1. Au2S3Si (P2_1/c, no. 14): r²SCAN+rVV10 net magnetization 0.00 μ_B/atom
2. BReSi (I4mm, no. 107), (001) surface: DFT (r2SCAN) surface energy per unit area 2.86 J/m²
3. Li2O9Si4 (Pbcn, no. 60): hybrid DFT (HSE06) calculated minimum vertical gap between the valence and conduction bands 7.39 eV
4. N3Sr2Ta (Cmc2_1, no. 36), (100) surface: DFT (r2SCAN) ionization energy 2.31 eV